Crystal	Case	Functional	Remark	Thermochemical threshold at 0 K [eV]
the gas-phase dissociative electron attachment e⁻ + VO(OMe)2 → V(OMe)2 + O⁻	-	CCSD(T)//ωB97X-D3(BJ)	not checked against measurements; some of this molecule's thresholds have a large triples correction	4.88
the gas-phase dissociative electron attachment e⁻ + BiPh2 → BiPh + Ph⁻	-	ωB97M-V//ωB97X-D3(BJ)	not checked against measurements	1.15
gas-phase electron-impact dissociative ionization PBr + e⁻ → Br⁺ + P + 2e⁻	-	PBE0-D3(BJ)//ωB97X-D3(BJ)	not checked against measurements	14.66
gas-phase dissociative ionization e⁻ + BuPO3H2 → nBu + PO(OH)2⁺ + 2 e⁻	parent molecule: butylphosphonic acid	PBE0-D3(BJ)//ωB97X-D3(BJ)	not checked against measurements	11.93
the gas-phase ion-pair formation e⁻ + MoO2ClBr → MoOClBr⁺ + O⁻ + e⁻	-	CCSD(T)//ωB97X-D3(BJ)	not checked against measurements; some of this molecule's thresholds have a large triples correction	13.83
gas-phase dissociative electron attachment e⁻ + SiH2(NEt2) → SiH2 + NEt2⁻	-	PBE0-D3(BJ)//ωB97X-D3(BJ)	not checked against measurements	2.44
dissociative electron ionisation of an isolated VO2F molecule giving neutral VOF, O⁺ and 2 outgoing electrons	-	ωB97M-V//ωB97X-D3(BJ)	not checked against measurements; unsure, as CCSD(T) disagrees	18.88
gas-phase DI channel e⁻ + WF4Cl → 2e⁻ + WF4⁺ + Cl	-	CCSD(T)//ωB97X-D3(BJ)	not checked against measurements	12.22